According to r²SCAN+U shifted to the HSE06 gap, orthorhombic Cr₃BO₆ (No. 62) has a direct absorption onset at α = 1 μm⁻¹ of 4.26 eV, a calculated offset of the absorption onset above the band gap of 0.03 eV, a direct absorption onset at α = 10 μm⁻¹ of 4.62 eV, a direct absorption coefficient at 589 nm of 0.00 per μm and a photovoltaic efficiency limit of a 0.5 μm film from direct optical transitions of 0.0 %.

According to DFT-r2SCAN, monoclinic YNi₄ (No. 12) has a magnetic moment of 0.2 μ_B/atom.

At the DFT-r2SCAN level, rhombohedral Mg₄PdAg₂ (No. 166) shows a ρλ product along the least favorable axis of 14.4 ×10⁻¹⁶ Ω m².

According to DFT-r2SCAN, cubic Y₄GeAs₃ (No. 221) has a ΔEf of -1.5 eV atom⁻¹.

According to DFT-r2SCAN, tetragonal Ba₃YZn₄ (No. 123) has a mean atoms-in-molecules (AIM) basin volume for Ba of 30.5 Å3, a mean atoms-in-molecules (AIM) basin volume for Y of 19.1 Å3 and a mean atoms-in-molecules (AIM) basin volume for Zn of 33.2 Å3.

At the DFT-r2SCAN level, tetragonal Ba₂Pt₄Sn₃As (No. 115) shows a density of electronic states at εF of 0.50 per eV per atom.

At the r²SCAN+U level, monoclinic K₂NiZr₂F₁₂·6H₂O (No. 14) shows a Vzz at the K nucleus of 1.18 ×10²¹ V/m², an EFG asymmetry parameter η at the K site of 0.61, a K NQCC (absolute value) of 1.73 MHz, a highest pure quadrupole resonance frequency of potassium of 0.915 MHz, a Vzz at the Ni nucleus of 1.67 ×10²¹ V/m² and an EFG asymmetry parameter η at the Ni site of 0.82.

At the DFT-r2SCAN level, monoclinic Ba₃PtGe₃ (No. 12) shows a mean atoms-in-molecules (AIM) basin volume for Ba of 29.6 Å3, a mean atoms-in-molecules (AIM) basin volume for Pt of 28.3 Å3 and a mean atoms-in-molecules (AIM) basin volume for Ge of 30.0 Å3.

At the DFT-r2SCAN level, monoclinic CrPdPt₃ (No. 12) shows a mean atoms-in-molecules (AIM) basin volume for Cr of 9.8 Å3, a mean atoms-in-molecules (AIM) basin volume for Pd of 14.1 Å3 and a mean atoms-in-molecules (AIM) basin volume for Pt of 16.8 Å3.

According to r²SCAN+rVV10, tetragonal Ba₄PbS₅ (No. 79) has a distance between the nearest lead and sulfur atoms of 2.74 Å and a distance between the nearest barium and sulfur atoms of 3.15 Å.

At the DFT-r2SCAN level, Sc2RuSn2 (C2/m) shows a mean imaginary part of the interband dielectric function from 800 to 2500 nm of 30.

According to DFT-r2SCAN, hexagonal BaCa₂Zn₆ (No. 191) has a real part of the relative permittivity at 633 nm of -14 and an imaginary part of the dielectric function at 633 nm of 7.7.